DFT results

NiAg₇ (space group Fm3̄m, No. 225) by PBEsol+DMFT → largest lasting magnetic moment of any d shell in the paramagnetic regime 0.383 μ_B, max. instantaneous d moment 0.986 μ_B, quasiparticle mass enhancement factor m*/mb 1.691